clean beta-phase Ga2O3(010) substrate after OH adsorption, coverage 0.73 × 10¹⁴ cm⁻², molecular state by r2SCAN+rVV10 (remark: the gap nearly closes, so it's sensitive to the cell and method; the surface is metastable, as it has a lower form) => shortest O(adsorbate)-Ga(surface) bond length 1.93 angstrom, largest Δr(O–H) upon adsorption -0.002 angstrom